DFT results

1. MoSe$_{3}$TeW (P3m1, no. 156): HSE06+D3(BJ) calculated minimum direct band gap 1.851 eV
2. AlIn$_{2}$Lu (P4/mmm, no. 123): SCAN D(E) averaged from about 0.2 eV below to about 0.2 eV above E$_{F}$ 0.414 states/eV per atom
3. CdCsNaO$_{2}$ (C2/m, no. 12): r²SCAN (remark: without LO-TO splitting) ω$_{max}$(Γ) 466 cm^-1
4. AlB$_{4}$Re (P6/mmm, no. 191): PBEsol B$_{0}$ 255 GPa